DFT results

initially bare cubic TaN(100), after adsorbing 10.4 H per nm² (0.77 nm² cell) was studied in r²SCAN+rVV10 (remark: a rebuilt layer, which a real surface needn't reach; from a provisional projection; the slab may be too thin; the starting surface has a lower form), where its mean ICOHP of the intact Ta–N back bonds before modification, for surface Ta bonded to 2 H of the added atoms equals -4.12 eV and its bond-averaged ICOHP for intact back bonds from surface Ta with 2 added H to neighboring N, after modification equals -3.81 eV.